| Formula | Symmetry | System | Method | Remark | Result |
|---|---|---|---|---|---|
| Fe4O5 | I4/m, #87 | - | hybrid DFT (HSE06) | - | largest single-site spin moment (m_max) 3.992 Bohr magnetons |
| Zr3Co3Zn2Hg | Amm2 | Amm2 order with 33% unlike pairs | hybrid DFT (HSE06) | - | computed band-gap energy 0.00 eV |
| Cd3Zn3S2Se4 | P3m1, #156 | - | Stillinger-Weber (force field) | - | softest optical mode frequency at q = 0 (negative if unstable) 36.50 1/cm |
| Ga6Te2Se3S | P3m1, #156 | - | r²SCAN+D3(BJ) | - | formation enthalpy -0.57 eV atom⁻¹ |
| Pd6Si | P4/mmm, #123 | at 6 GPa | M06-SX | - | DOS within ~0.2 eV of EF 0.207 states/eV per atom |
| Ca2LaYIn4Si4 | C2/m, #12 | - | WC | - | DOS within ~0.4 eV of EF 0.380 states/eV per atom |
| Zr2CoNiSi2 | C2/m, #12 | [100] axis strained uniaxially by +1.5% | HSE12s | - | computed band-gap energy 0.00 eV |
| wolframite-type NiWO4 | - | under biaxial strain of +2% in the (010) plane, other dimensions fixed | DFT (r2SCAN) | - | mean NN distance 1.898 Å; smallest first-neighbour distance of oxygen 1.819 Å; longest O bond length in the first coordination shell 2.132 Å |
| BaMg2O3 | Immm, #71 | - | SCAN0 | - | computed band-gap energy 5.79 eV |
| Cu4MgHgSn2Se4Te4 | Amm2, #38 | - | PET-OMat-S (machine-learned potential) | without LO-TO splitting | highest-frequency Γ mode without LO–TO splitting 259 1/cm |
| Ca3Cd2Ge4 | C2/m, #12 | - | DFT (r2SCAN) | - | computed band-gap energy 0.00 eV |
| orthorhombic V2O5 | Pmmn, #59 | shear strain of +4.5% between the [001] and [010] directions | DFT (PBEsol) | - | effective mass of electrons 2.70 m0 |